interstitial H near the SiO2/GaN interfaces on both polar faces, site in GaN, distance to interface 1 = 5.0 Å, GaN(0001) of Ga polarity next to SiO2, q = +1: bound to 1 N, q = -1: bound to 3 Ga by r²SCAN (remark: one site in one model; shallow levels aren't counted) -> stable charge state q at EF = EV (GaN) 1 e, stable charge state at the CBM of GaN -1 e
amorphous multicomponent oxide with In, Ga and Zn cations in a mole ratio of 1:3:6, Zn atom (neighbours O at 1.97, 2.00, 2.05, 2.08 and 2.15 Å; nearest metal Zn at 2.78 Å; 4.03 Å from the defect) at interstitial H (charge 0; as H on metal; nearest metals Zn at 1.7 Å, Zn at 1.7 Å, Zn at 2.6 Å, Zn at 3.3 Å and Ga at 3.4 Å) by LAK on r²SCAN geometries (remark: a learned potential made the glass; the structure isn't a minimum in HSE06; this form is never the stable one in HSE06) -> local s spin magnetization inside the PAW sphere -0.004 electrons, atomic p spin population (PAW sphere) -0.003 electrons, d contribution to the atomic spin moment inside the PAW sphere 0.013 electrons